Computed values

Crystal	Space group	System	Theory	Remark	Strain normal to the (001) plane [%]
BiCuSeO	P4/nmm	biaxial ε_∥ = +1.5%, (001) plane	PBEsol	-	-1.946
Ba-Ni-Sn compound BaNiSn₃	I4mm	biaxial ε_∥ = -2%, (001) plane	r2SCAN	-	1.456
orthorhombic AgCNS	-	biaxial ε_∥ = -3%, (001) plane	r2SCAN	doubtful: two programs disagree under PBEsol	5.120
stannite Cu₂MnSnSe₄	-	biaxial ε_∥ = +1%, (001) plane	r2SCAN	-	-1.287
scheelite-type HfGeO₄	-	biaxial ε_∥ = +1.2%, (001) plane	r2SCAN	-	-0.986
Cd2HfO4	C2/m	+2.25% biaxial strain in the (001) plane	HSE06	-	-0.103
PbGeTe₄	I422	biaxial ε_∥ = -0.5%, (001) plane	r2SCAN	-	0.462
chalcopyrite GaAlP₂	-	biaxial ε_∥ = -1.5%, (001) plane	r2SCAN	-	1.351
La3Ga2	I4/mmm	+1.5% biaxial strain in the (001) plane	r2SCAN	-	-2.309
Cs2KMoBrF5	I4mm	-3% biaxial strain in the (001) plane	HSE06	-	7.748
Ti-Cu-Pd compound Ti₂CuPd₅	I4/mmm	biaxial ε_∥ = -1.2%, (001) plane	r2SCAN	-	1.342
Mg2Cd3Se5	I-4m2	+1% biaxial strain in the (001) plane	r2SCAN	-	-1.486
titanium copper germanide Ti₂CuGe	P4/mmm	biaxial ε_∥ = -1%, (001) plane	r2SCAN	-	1.302
CdZnGe₂Bi₄	I4̄	biaxial ε_∥ = -1.5%, (001) plane	r2SCAN	-	1.815
Cs2WO2S2	C2/c	-0.75% biaxial strain in the (001) plane	r2SCAN	-	0.461
lead selenide PbSe₂	I4/mcm	biaxial ε_∥ = -0.75%, (001) plane	r2SCAN	-	0.697